Crystal; Space group; Case; Functional; Remark; Result
Hf1 Pd3; No. 221; -; r2SCAN meta-GGA; -; "density of states within about 0.4 eV of the Fermi energy 0.393 states/eV per atom; highest zone-center phonon frequency of the computed cell 213.0 cm-1"
I3 N2 Rb1 Si2; No. 59; at the lattice parameters of RbC2N2I3; r2SCAN meta-GGA; -; density of states within about 0.4 eV of the Fermi energy 0.460 states/eV per atom
Mg3Hf2Zr4In3; P-1; -; DFT-LDA; -; density of states within about 0.4 eV of the Fermi energy 0.841 states/eV per atom
Hf2 S4 Se4 Ta1 V1; No. 12; -; rMGGAC; -; "density of states within about 0.4 eV of the Fermi energy 0.167 states/eV per atom; spin polarisation of the electronic states near the Fermi level 68.21 %; largest atomic spin magnetic moment 1.834 μ_B"
H4 Lu1 Y1; No. 129; superlattice period 2 + 2; WC; -; density of states within about 0.4 eV of the Fermi energy 0.205 states/eV per atom
ZrTi; P4/mmm; -; PBEsol+SOC; -; density of states within about 0.4 eV of the Fermi energy 1.578 states/eV per atom
Cr1 Ge2 V1 Zr2; No. 71; -; r2SCAN+rVV10; doubtful: the cells may be in different spin or electronic states, so their differences needn't come from the stated change; density of states within about 0.4 eV of the Fermi energy 0.435 states/eV per atom
Au1 Ge2 Pd1 Sr1; No. 22; -; DFT-LDA; -; density of states within about 0.4 eV of the Fermi energy 0.444 states/eV per atom
C1 Mo3 P2; No. 155; -; r2SCAN meta-GGA; -; "density of states within about 0.4 eV of the Fermi energy 0.424 states/eV per atom; arithmetic mean of the Voigt and Reuss shear moduli 144.3 GPa; Young's modulus (Voigt–Reuss–Hill average) 365.1 GPa; highest zone-center phonon frequency of the computed cell 474.1 cm-1; mixing energy relative to MoP and MoC in the P-6m2 structure 185.1 meV per atom; Poisson's ratio (Hill) 0.265"
Co1 Nb1; No. 51; -; PBEsol+SOC; -; density of states within about 0.4 eV of the Fermi energy 1.126 states/eV per atom
Al1 Mg1 Pt6; No. 225; -; optB86b-vdW; -; "density of states within about 0.4 eV of the Fermi energy 0.677 states/eV per atom; arithmetic mean of the Voigt and Reuss shear moduli 91.99 GPa; Young's modulus (Voigt–Reuss–Hill average) 242.3 GPa; mixing energy relative to Pt3Al and Pt3Mg in the I4/mcm structure 2.265 meV per atom; Poisson's ratio (Hill) 0.317; polycrystalline P-wave velocity 4.511 km s⁻¹"
Hf1 Ti4 Zr1; No. 71; -; DFT (PBEsol); -; density of states within about 0.4 eV of the Fermi energy 1.071 states/eV per atom
Co4 Ni1 Ta1; No. 216; -; optB88-vdW; -; "density of states within about 0.4 eV of the Fermi energy 1.525 states/eV per atom; spin polarisation of the electronic states near the Fermi level -52.43 %; largest atomic spin magnetic moment 0.944 μ_B"
S1 Se1 Ti1; No. 31; -; rev-vdW-DF2; -; density of states within about 0.4 eV of the Fermi energy 0.329 states/eV per atom
Nb2 Te1; No. 129; -; HISS; -; density of states within about 0.4 eV of the Fermi energy 0.515 states/eV per atom
C1 Co1 N2; No. 194; -; r2SCAN-L; doubtful: a missing or small moment may come from starting with too little spin, or none; density of states within about 0.4 eV of the Fermi energy 0.363 states/eV per atom
LaY3Ni4; Cm; -; HSEsol; -; "density of states within about 0.4 eV of the Fermi energy 0.537 states/eV per atom; mixing energy relative to LaNi and YNi in the Cmcm structure 4.853 meV per atom"
La3 P1 S2; No. 12; -; r2SCAN meta-GGA; -; "density of states within about 0.4 eV of the Fermi energy 0.449 states/eV per atom; highest zone-center phonon frequency of the computed cell 274.1 cm-1"
Cr1 Mo3 Zr2; No. 166; -; WC; -; density of states within about 0.4 eV of the Fermi energy 0.707 states/eV per atom
Au4 In7 Sb1; No. 215; -; DFT (PBEsol); doubtful; density of states within about 0.4 eV of the Fermi energy 0.301 states/eV per atom
Co1 Mo1 Ru1 Si3; No. 25; -; r2SCAN meta-GGA; -; density of states within about 0.4 eV of the Fermi energy 0.430 states/eV per atom
As3 Be3 H3 Mg1 Zn2; No. 146; -; SOGGA; -; density of states within about 0.4 eV of the Fermi energy 0.144 states/eV per atom
PdPt2Sn4; Cm; -; DFT (PBEsol); -; "density of states within about 0.4 eV of the Fermi energy 0.348 states/eV per atom; arithmetic mean of the Voigt and Reuss shear moduli 39.75 GPa; Young's modulus (Voigt–Reuss–Hill average) 107.4 GPa; highest zone-center phonon frequency of the computed cell 199.7 cm-1; mixing energy relative to Pd3Sn4 and Pt3Sn4 in the C2/m structure -11.27 meV per atom; Poisson's ratio (Hill) 0.351"
Ge2 Sc2 Te7; No. 12; -; DFT (PBEsol); -; "density of states within about 0.4 eV of the Fermi energy 0.447 states/eV per atom; arithmetic mean of the Voigt and Reuss shear moduli 10.36 GPa; Young's modulus (Voigt–Reuss–Hill average) 27.65 GPa; Poisson's ratio (Hill) 0.334; polycrystalline P-wave velocity 2.847 km s⁻¹; S-wave velocity of the polycrystalline material 1.421 km s⁻¹"
F6 Sc1 V1; No. 225; -; OFR2; -; "density of states within about 0.4 eV of the Fermi energy 0.493 states/eV per atom; spin polarisation of the electronic states near the Fermi level 100 %; largest atomic spin magnetic moment 1.837 μ_B"
Cu3 S4 Sr1; No. 65; -; HSE06 hybrid DFT; -; density of states within about 0.4 eV of the Fermi energy 0.220 states/eV per atom
Fe10SiGe; C2/m; -; HSE06 hybrid DFT; -; "density of states within about 0.4 eV of the Fermi energy 0.246 states/eV per atom; spin polarisation of the electronic states near the Fermi level -5.70 %; largest atomic spin magnetic moment 3.075 μ_B"
Ca1 La1 Pr1 Zn1; No. 139; -; HSE06 hybrid DFT; -; "density of states within about 0.4 eV of the Fermi energy 0.776 states/eV per atom; spin polarisation of the electronic states near the Fermi level 14.94 %; largest atomic spin magnetic moment 2.070 μ_B"
NiPt2Rh; P4/mmm; -; DFT-LDA; -; "density of states within about 0.4 eV of the Fermi energy 1.553 states/eV per atom; spin polarisation of the electronic states near the Fermi level -18.84 %; largest atomic spin magnetic moment 0.657 μ_B"
Ni5 Sn1; No. 65; -; HISS; -; density of states within about 0.4 eV of the Fermi energy 0.635 states/eV per atom
S3 Se3 Sn5 Zn1; No. 146; at the lattice parameters of Cd5ZnS3Se3; r2SCAN meta-GGA; -; density of states within about 0.4 eV of the Fermi energy 0.326 states/eV per atom
O4 Sb1 W1; No. 30; -; HSE12s; -; density of states within about 0.4 eV of the Fermi energy 0.250 states/eV per atom